Task: estimate the DFT-PBEsol result for Th2AsN2 (P-3m1).
Answer: resistivity ρ at 300 K 153.5 uOhm cm

Task: estimate the DFT (r2SCAN) result for Mg2GaPN4 (Pmn2_1).
Answer: density 3.88 g cm⁻³, energy above the lowest-energy combination of other phases 34 meV/atom and energy of cohesion 4.57 eV per atom